When the junction between Ba0.5Pb0.5Ti0.75Ge0.25O3 and CaSnO3 grown on BiAl0.25Sc0.75O3(001) is calculated with a dielectric-dependent hybrid with spin–orbit coupling (remark: this method failed a lab check: barrier for electrons), the electron barrier from the first layer into the second is 0.668 eV. We ran r2SCAN+rVV10 on V (100)/Ba2SnO4 (001) and found that its shortest distance across is 1.99 Å and its interface dipole is 3.43 eV. When Al (100)/PbCl2 (100) is calculated with r2SCAN+rVV10, the shortest distance across is 2.22 Å and the interface dipole is -0.990 eV. When a film of hexagonal Si3N4 (11-20) on BaMoO4 (101) is calculated with r2SCAN+rVV10 with HSE06 band edges, the valence offset (film less substrate) is 2.50 eV and the conduction offset (film less substrate) is 2.77 eV.